Ba3MgGe2(1 0 0) surface [Ibam], 11.5-Å-thick slab by BEEF-vdW => work function Φ 2.92 eV
PbCdSnTe3(1 0 0) surface [Imm2], 4.4-Å-thick slab by PBEsol => surface energy γ 0.25 J m⁻²